Simulation summary

Formula & Symmetry & Functional & Result \\
\hline
In2Sb4S9 & P-3c1 & HSE06+D3 & computed band gap 0.57 eV \\
V3C & Cmcm & r²SCAN, from the Fermi surface & mean plasma frequency 3.96 eV \\
ZnBeGe₂As₄ & I4̄ & DFT-r2SCAN & lattice thermal conductivity along a at 300 K by the Boltzmann equation in r2SCAN 29.40 W/(m K); lattice thermal conductivity along b at 300 K by the Boltzmann equation in r2SCAN 29.40 W/(m K); lattice thermal conductivity along c at 300 K by the Boltzmann equation in r2SCAN 26.01 W/(m K); free path beyond which half of the heat is carried at 300 K by the Boltzmann equation in r2SCAN 296.9 nm; mean lattice thermal conductivity with one isotope of each element at 300 K by the Boltzmann equation in r2SCAN 29.58 W/(m K); share of the heat-carrying phonons' scattering that is by four-phonon collisions at 300 K by the Boltzmann equation in r2SCAN 7.4 % \\
MgLi₂H₄ & Pbam & r²SCAN+rVV10 & formation energy -0.37 eV/atom \\